| Formula | Symmetry | System | Functional | Remark | Highest optical phonon frequency at Γ [1/cm] | measured |
|---|---|---|---|---|---|---|
| rhombohedral Hg1 K2 Rb3 Sb2 | R-3m, #166 | - | PET-OMAD-S (machine-learned potential) | without LO-TO splitting | 149 | - |
| NiRu7 | Fm-3m | - | SevenNet-0 (machine-learned potential) | without LO-TO splitting | 240 | - |
| tetragonal Co1 Nb2 O6 | P42/mnm, #136 | - | PBEsol | without LO-TO splitting | 815 | - |
| hexagonal Al3 Cu1 Ir1 Ni1 Sc3 | P-62m, #189 | - | PET-OMat-S (machine-learned potential) | without LO-TO splitting | 348 | - |
| monoclinic C16H6N4O4 | P21, #4 | at 3 GPa | HSE06+D3(BJ) | doubtful: the cell isn't fully relaxed; without LO-TO splitting | 3349 | - |
| orthorhombic ordered K0.5Na0.5TaO3 | Amm2, #38 | at 5 GPa | PBEsol | without LO-TO splitting | 911 | - |
| Si | C2/m | +3.6% biaxial strain in the (010) plane, other dimensions held | r²SCAN | without LO-TO splitting | 498 | unstrained Si (diamond, Fd-3m): highest zone-centre phonon 15.56 THz, or 519 cm⁻¹ (Raman spectroscopy) |
| orthorhombic B1 C1 U1 | Cmcm, #63 | +2.4% biaxial strain in the (001) plane, other dimensions held | PET-OMat-S (machine-learned potential) | without LO-TO splitting | 898 | - |
| monoclinic Co7 Na4 O16 | P21, #4 | - | PBEsol | without LO-TO splitting | 703 | - |
| SbInO3 | Pnma | - | PBEsol | without LO-TO splitting | 582 | - |
| tetragonal Cu4 Hf1 Sc5 | P4/mmm, #123 | - | PBEsol | without LO-TO splitting | 238 | - |
| orthorhombic Cu1 Mn1 Pb4 Sc2 | Amm2, #38 | - | SevenNet-l3i5 (machine-learned potential) | without LO-TO splitting | 171 | - |
| tetragonal Co6 Mo1 Ta1 | I4mm, #107 | - | EAM (force field) | without LO-TO splitting | 287 | - |
| monoclinic Cd2 Mg1 Pb3 Sc6 | C2/m, #12 | - | PBEsol | without LO-TO splitting | 268 | - |
| tetragonal Ag4 Sc5 Tl1 | P4/mmm, #123 | - | PET-OMat-S (machine-learned potential) | without LO-TO splitting | 201 | - |
| triclinic C5H5N3O | P-1, #2 | at 6 GPa | rVV10 | without LO-TO splitting | 3442 | - |
| hexagonal Pd7 Ti1 | P-6m2, #187 | - | PET-OMat-S (machine-learned potential) | without LO-TO splitting | 213 | - |
| trigonal Cu1 F6 Si1 | P-31c, #163 | - | SevenNet-0 (machine-learned potential) | without LO-TO splitting | 624 | - |
| orthorhombic Mo1 Pt1 Ti1 | Cmmm, #65 | - | HSE06 | without LO-TO splitting | 293 | - |
| Co2O3 | Ia-3 | on the lattice of Mn2O3 | SevenNet-0 (machine-learned potential) | without LO-TO splitting | 391 | - |
| tetragonal Cd1 Pt5 Si1 | P4/mmm, #123 | - | PET-OMat-S (machine-learned potential) | without LO-TO splitting | 346 | - |
| orthorhombic Ni1 Pd3 | Cmmm, #65 | - | PET-OMat-S (machine-learned potential) | without LO-TO splitting | 249 | - |
| tetragonal Au4 Mn1 Se4 | I-42m, #121 | - | PBEsol | without LO-TO splitting | 196 | - |
| LuNiP2 | P4/nmm | - | PBEsol | without LO-TO splitting | 352 | - |